1. orthorhombic In2GaNAs2 (Imm2), +2.4% biaxial strain in the (010) plane: DFT (PBE) atomic volume 23 A^3/atom
2. monoclinic TiGe3O8 (C2/m), +1% biaxial strain in the (010) plane: rigid-ion Morse (force field) atomic volume 10 A^3/atom
3. tetragonal ordered InP0.8As0.2 (I-4m2), -1.5% biaxial strain in the (001) plane: PBE+D4 atomic volume 26 A^3/atom
4. tetragonal Sr3TiRuO7 (I4mm), -4.5% biaxial strain in the (110) plane: r2SCAN+rVV10 net spin moment 0.2 μB/atom